{"formula": "Mo3 Ta1 W5", "sg": "P-1, No. 2", "case": "neutral V(Mo) (site 3 of 4), 36-atom simulation cell", "xc": "HSEsol", "density of states within about 0.4 eV of the Fermi energy [states/eV per atom]": 0.398}
{"formula": "YCu2O4", "sg": "C2/c", "case": "Cl substituting for O, 1 in 16", "xc": "hybrid DFT (HSE06)", "remark": "doubtful: the cell isn't fully relaxed", "density of states within about 0.4 eV of the Fermi energy [states/eV per atom]": 0.000, "total magnetic moment per cell [Bohr magnetons]": 5, "maximum atom-resolved spin moment [Bohr magnetons]": 0.711}
{"formula": "Co1 Ir2 Ti4", "sg": "R-3m, No. 166", "case": "neutral V(Ti) (7-fold site), 28-atom simulation cell", "xc": "BEEF-vdW", "density of states within about 0.4 eV of the Fermi energy [states/eV per atom]": 0.915, "spin polarisation near the Fermi level [%]": 2.53, "maximum atom-resolved spin moment [Bohr magnetons]": 0.354}
{"formula": "TaNbCo3Cu", "sg": "R3m", "case": "W substituting for Ta, 1 in 4", "xc": "DFT (PBEsol)", "density of states within about 0.4 eV of the Fermi energy [states/eV per atom]": 1.342}